With r2SCAN+rVV10, we obtain for the (1 0 0) face of monoclinic Fe5Rh (space group C2/m) (d_slab = 12.9 Å) (remark: doubtful: it includes the strain energy of another functional's geometry) a surface energy of 2.82 J/m².

With mBEEF, we obtain for a neutral V vacancy in Zr2V3Al (space group R-3m) (24-atom cell) a D(E) averaged from about 0.4 eV below to about 0.4 eV above EF of 1.312 states/eV per atom.

Calculations on the neutral Hg vacancy (V_Hg) in triclinic Cd2HgZnS4 (space group P1) (32-atom supercell, elemental reference states) with HSE06 (remark: doubtful: it includes the strain energy of another functional's geometry) yield a defect formation energy of 3.92 eV.

Calculations on a neutral Se vacancy in Mo3VS6Se2 (space group P-6m2) (36-atom cell, from the pure elements) with rVV10 yield a defect formation energy of 1.09 eV.

With HSE06, we obtain for the (10-10) face of trigonal GdLa2O3 (space group P-3m1) (d_slab = 6.1 Å) (remark: doubtful: it includes the strain energy of another functional's geometry) a surface energy of 1.05 J/m².

With HSE06, we obtain for a neutral As vacancy in InGa2AlAs4 (space group I-42m) (32-atom cell) a calculated width of the largest electronic gap close to EF of 0.404 eV and a calculated energy separation between the highest filled and lowest empty states of 0.000 eV.

With HSE06, we obtain for the (1 0 0) face of tetragonal RuCoNiAl (space group I-4m2) (d_slab = 7.2 Å) a total magnetic moment per atom of 0.91 μ_B/atom.

Calculations on MgHfSb (space group Fmmm) with r2SCAN yield a D(E) averaged from about 0.4 eV below to about 0.4 eV above EF of 0.421 states/eV per atom, a Hill shear modulus of 41.76 GPa, an aggregate Young's modulus Y (VRH) of 105.7 GPa, a Poisson's ratio νH in the Hill approximation of 0.266, a longitudinal acoustic velocity (polycrystalline average) of 4.092 km s⁻¹ and a shear sound speed (polycrystalline) of 2.311 km s⁻¹.

With r2SCAN+SOC, we obtain for the (10-10) face of hexagonal Zr6GeSb2 (space group P-62m) (d_slab = 19.5 Å) a D(E) averaged from about 0.2 eV below to about 0.2 eV above EF of 0.622 states/eV per atom.

Calculations on a Cd-on-Tl substitution (Cd_Tl) (8-fold site) in tetragonal Tl3CoCl5 (space group I4/mcm) (substitution level 1/12) with r2SCAN yield a lattice parameter a of 8.350 Å, a lattice constant c of 14.56 Å, an average of the 8 shortest interatomic distances from the doping site of 3.257 Å and a per-atom volume change ΔV/V0 of -0.278 %.

Calculations on a neutral Sn interstitial in Ti6Sn2O (space group P-3m1) (27-atom cell) with r2SCAN-L yield a D(E) averaged from about 0.4 eV below to about 0.4 eV above EF of 0.865 states/eV per atom.

Calculations on an In-on-Ag substitution (In_Ag) in chalcopyrite AgAlTe2 (substitution level 1/8) with HSE06 yield an energy of substitution of 1.44 eV.

Calculations on cubic Mg2ScZn (space group F-43m) with r2SCAN yield a lattice parameter a of 6.792 Å.

Calculations on MnCo4Ga5 (space group P4/mmm) with r2SCAN (remark: doubtful) yield a lowest zone-center optical phonon frequency (negative if imaginary) of 70.47 1/cm.

With SevenNet-l3i5+D3(BJ) (machine-learned potential), we obtain for the (110) surface of RbKMnF6 (space group F-43m) (8.8 Å film) a surface energy of 0.30 J/m².

With PBEsol, we obtain for trigonal ScAl5N6 (space group P3m1) a calculated width of the largest electronic gap close to EF of 3.020 eV and a calculated energy separation between the highest filled and lowest empty states of 3.020 eV.